compound  space group  functional  result
cadmium gallium oxide (CdGa4O7)  C2/c, no. 15  Boltzmann equation in r2SCAN  r2SCAN BTE coherent share of κ_lat at 300 K 8.45 %; max/min LTC anisotropy at 300 K (DFT-r2SCAN + BTE) 1.65; r2SCAN BTE phonon thermal conductivity κ_ph in the direction of poorest heat conduction at 300 K 4.26 W/m·K; mean fractional phonon linewidth at T = 300 K from r²SCAN Boltzmann transport calculations 1.46 %; r²SCAN-calculated mean κ_ph at 300 K 5.34 W/m·K
Si2BP  I-42d, no. 122  Boltzmann equation in r2SCAN  r2SCAN BTE coherent share of κ_lat at 300 K 0.28 %; max/min LTC anisotropy at 300 K (DFT-r2SCAN + BTE) 1.02; r2SCAN BTE phonon thermal conductivity κ_ph in the direction of poorest heat conduction at 300 K 161.39 W/m·K; mean fractional phonon linewidth at T = 300 K from r²SCAN Boltzmann transport calculations 0.19 %; Tr(κ_L)/3 at 300 K from DFT (r2SCAN) and the Boltzmann transport equation 162.53 W/m·K